Simulation summary

Compound, Case, Functional, Remark, ⁶⁷Zn NMR quadrupolar coupling parameter C_Q [MHz]
a-InGaZnO4 (cooling rate 270 K/ps), "Zn atom (bonded to 4 O; 3.75 Å from the defect) at an O vacancy holding two H (charge +2; as one H on metal and a hydroxyl; the missing O was bonded to 2 In and 1 Ga; nearest metals Ga at 1.8 Å, In at 2.4 Å, Zn at 2.9 Å, In at 3.0 Å and In at 3.7 Å)", LAK on r2SCAN geometries, such values missed their lab check; a learned potential made the glass, -12.8